DFT results

With HSE12s, we obtain for the point defect Ga_Al⁰ in a sheet of GaAlS₃ (20-atom simulation cell) an electron affinity of 4.06 eV.